Simulation summary

La3Y2Si2O12 (C2/m)
functional: SevenNet-0 (machine-learned potential)
remark: doubtful: the cell and its end members may not have kept one structure
mixing enthalpy with respect to C2/m Y5Si2O12 and C2/m La5Si2O12: 2.912 meV atom⁻¹

LaY4Si2O12 (C2/m, No. 12)
functional: r2SCAN meta-GGA
remark: doubtful: the cell and its end members may not have kept one structure
mixing enthalpy with respect to C2/m Y5Si2O12 and C2/m La5Si2O12: -5.832 meV atom⁻¹